First-principles data

- amorphous In-Ga oxide (In:Ga = 1:5), Ga atom (bonded to 4 O at 1.84 to 1.88 Å) (the higher in coupling of 2 such), defect-free, quenched sample 8: HSE06 on r2SCAN geometries (remark: such values missed their lab check; a learned potential made the glass) quadrupole coupling C_Q of ⁷¹Ga 11.3 MHz
- a-GaZnO (Ga:Zn = 1:1), Ga atom (bonded to 5 O at 1.90 to 2.09 Å), defect-free, quenched sample 7: HSE06 on r2SCAN geometries (remark: such values missed their lab check; a learned potential made the glass) quadrupole coupling C_Q of ⁷¹Ga -19.2 MHz
- a-GaZnO (Ga:Zn = 5:1), Ga atom (bonded to 5 O at 1.88 to 2.04 Å), defect-free, quenched sample 3: DFT-r2SCAN (remark: such values missed their lab check; a learned potential made the glass) quadrupole coupling C_Q of ⁷¹Ga -12.5 MHz, field-gradient asymmetry η 0.77
- amorphous Ga2O3 (a-Ga2O3), Ga atom (bonded to 4 O; 3.69 Å from the defect) at interstitial H (charge -1; as a hydroxyl; nearest metals Ga at 2.5 Å, Ga at 2.5 Å, Ga at 2.8 Å, Ga at 2.9 Å and Ga at 3.1 Å): DFT-r2SCAN (remark: such values missed their lab check; a learned potential made the glass; metals trap two of the electrons; the sign means little, as η is near 1) quadrupole coupling C_Q of ⁷¹Ga 7.1 MHz, field-gradient asymmetry η 0.97
- a-In–Ga–Zn–O with cation ratio In:Ga:Zn = 1:4:1, Ga atom (bonded to 5 O at 1.87 to 2.08 Å), defect-free, quenched sample 4: DFT-r2SCAN (remark: such values missed their lab check; a learned potential made the glass) quadrupole coupling C_Q of ⁷¹Ga -17.9 MHz, field-gradient asymmetry η 0.31
- a-InGaO (In:Ga = 2:1), Ga atom (bonded to 4 O at 1.82 to 1.86 Å), defect-free, quenched sample 6: DFT-r2SCAN (remark: such values missed their lab check; a learned potential made the glass; the sign means little, as η is near 1) quadrupole coupling C_Q of ⁷¹Ga 4.5 MHz, field-gradient asymmetry η 0.98
- a-GaZnO (Ga:Zn = 2:1), Ga atom (with a share of the trapped electrons; neighbours O at 1.90, 1.90, 2.23 and 2.30 Å; nearest metal Ga at 2.62 Å; 1.48 Å from the defect) at an O vacancy (charge 0; the missing O was bonded to 2 Ga and 1 Zn; nearest metals Ga at 1.5 Å, Ga at 1.5 Å, Zn at 2.3 Å, Ga at 2.9 Å and Ga at 3.3 Å): DFT-r2SCAN (remark: such values missed their lab check; a learned potential made the glass; the sign means little, as η is near 1) quadrupole coupling C_Q of ⁷¹Ga 25.6 MHz, field-gradient asymmetry η 0.87
- a-In–Ga–Zn–O with cation ratio In:Ga:Zn = 3:2:1, Ga atom (bonded to 4 O; 3.72 Å from the defect) at an O vacancy holding one H (charge -1; as H on metal; the missing O was bonded to 1 In, 1 Ga and 2 Zn; nearest metals Ga at 1.8 Å, Zn at 2.1 Å, In at 2.4 Å, Zn at 2.7 Å and Ga at 3.2 Å): HSE06 on r2SCAN geometries (remark: such values missed their lab check; a learned potential made the glass; it may ionize in a larger cell; metals trap two of the electrons, and in HSE06 such forms are almost never as stable as charge +1) quadrupole coupling C_Q of ⁷¹Ga 14.7 MHz
- a-InGaO (In:Ga = 1:2), Ga atom (neighbours O at 1.79, 1.86, 1.87 and 1.91 Å; nearest metal Ga at 3.20 Å; 2.1 Å from the defect) at an O vacancy (charge +2; the missing O was bonded to 3 Ga; nearest metals Ga at 1.9 Å, Ga at 2.1 Å, Ga at 2.4 Å, Ga at 3.1 Å and In at 3.3 Å): HSE06 on r2SCAN geometries (remark: such values missed their lab check; a learned potential made the glass) quadrupole coupling C_Q of ⁷¹Ga -16.0 MHz, field-gradient asymmetry η 0.32